DFT results

According to r2SCAN+rVV10, the (11-20) surface of InGaSeS (R3m) has a surface energy γ of 0.8 J/m2.

At the r²SCAN level, the (10-13) surface of LuScVFe3 (P63mc) shows a surface energy γ of 1.9 J/m2.

At the r²SCAN level, the (111) surface of Sc3Ni8Zn3Al2 (Pm-3m) (no spin) shows a surface energy γ of 1.9 J/m2.

According to r2SCAN+rVV10, the (102) surface of PbGeAs2 (I-42d) has a surface energy γ of 0.4 J/m2.

At the r2SCAN+rVV10 level, the (11-1) surface of SnGeS3 (C2/m) shows a surface energy γ of 0.1 J/m2.

At the r2SCAN+rVV10 level, the (010) surface of Mg3(PO4)2·8H2O (C2/c) (another cut) shows a surface energy γ of 0.3 J/m2.

At the r²SCAN level, the (112) surface of LiCuP2N4 (I-4) (remark: may be polar) shows a surface energy γ of 2.1 J/m2.

At the r2SCAN+rVV10 level, the (01-15) surface of Cs2SrCdI6 (R3) shows a surface energy γ of 0.2 J/m2.